compound; symmetry; system; method; remark; ionization potential [eV]
rhombohedral yttrium orthoaluminate; R-3c; (11-20)-oriented surface, film thickness 5.3 Å; PBEsol; -; 6.39
tetragonal BNbO4; I41/amd; (110)-oriented surface, film thickness 6.7 Å; PBEsol; -; 7.72
tetragonal Mg3ZnO4; P4/mmm; (110)-oriented surface, film thickness 8.5 Å; PBE; -; 4.86
rhombohedral InAlAsSb; R3m; (11-20)-oriented surface, film thickness 8.8 Å; PBEsol; -; 4.85
β-InSe; P63/mmc; sheet, 3 layers; HSE06@PBE; -; 5.86
trigonal CdZnS2; P3m1; (11-20)-oriented surface, film thickness 5.9 Å; HSE06+D3(BJ); -; 6.76
InGaSSe; P3m1; sheet, 4 layers; r2SCAN+D3(BJ); doubtful; 6.32
HfNF; Pmn21; (100) surface, 5.0 Å film; PBEsol; -; 5.90